DFT results

[r2SCAN] BaCrV2O8 (P-3m1): cell volume per atom = 15.1 A^3/atom